First-principles data

## rutile GeO2 (space group P42/mnm), Os on Ge's site, charge +2, atom: O with 1 Os at 1.87 Å and 2 Ge at 1.98 Å, 1.9 Å from the defect
PBEsol ΔSCF on r2SCAN geometries results
remark: such values missed their lab check; less sure, as charge may have moved towards the hole
core-level O 1s binding-energy shift (relative to the perfect crystal): 1.11 eV